When a (100) surface slab of MgRb$_2$HF$_3$ (~10 Å slab cut parallel to the {100} planes of the tetragonal parent structure) is calculated with HSE06, the calculated direct gap E$_g$,dir is 4.716 eV.
We ran HISS on the (001) surface of SrNiO3 (Pnma) (5.3 Å film) and found that its calculated direct gap E$_g$,dir is 1.881 eV.
We ran HISS on an Al$_4$GaAs$_2$Sb$_3$(100) slab (No. 119) (slab thickness = 6.3 Å) and found that its calculated direct gap E$_g$,dir is 1.078 eV.
When a CuCsAs(010) slab (No. 12) (slab thickness = 4.1 Å) is calculated with r²SCAN, the calculated direct gap E$_g$,dir is 0.323 eV.
We ran HSE06 on Rb2Ni3S4 (Fmmm) and found that its calculated direct gap E$_g$,dir is 2.602 eV.
When a PdRb$_2$F$_6$(111) slab (No. 225) (slab thickness = 19.8 Å) is calculated with r2SCAN+D3(BJ)-ATM, the calculated direct gap E$_g$,dir is 2.780 eV.
When a two-dimensional (2D) nanosheet of MoWSTe$_3$ (No. 11) (2 layers thick) is calculated with HSEsol, the calculated direct gap E$_g$,dir is 1.521 eV.
When the (100) surface of Ag2TeS (Cmc21) (8.9 Å film) is calculated with r2SCAN+rVV10, the calculated direct gap E$_g$,dir is 1.089 eV.
We ran LDA on the (010) surface of BaScAuSe3 (P21/m) (6.1 Å film) and found that its calculated direct gap E$_g$,dir is 0.899 eV.
We ran HSEsol+SOC on a half-Heusler NiZrGe(110) slab (slab thickness = 4.1 Å) and found that its calculated direct gap E$_g$,dir is 0.659 eV.
We ran MS2 on Zn$_3$Mg$_3$S$_5$Se (No. 8) and found that its calculated direct gap E$_g$,dir is 2.982 eV.
We ran N12-SX on a PtGeS(100) slab (No. 29) (slab thickness = 11.7 Å) and found that its calculated direct gap E$_g$,dir is 0.695 eV.